With anisotropic Eliashberg theory in r2SCAN, we obtain for tetragonal SrIr4B4 (P4_2/n) a Tc within anisotropic Migdal-Eliashberg theory at the r2SCAN level of 3.7 K. With r2SCAN, we obtain for the (11-21) surface of Sr2In7 (P-3m1) a workfunction of 3.69 eV. Calculations on a (211)-oriented surface of tetragonal Ti2CrRh (P4/mmm) with r2SCAN yield a surface energy of 2.49 J/m². With r2SCAN, we obtain for HfNb2Mo (F-43m) a net spin moment of 0.00 μ_B/atom.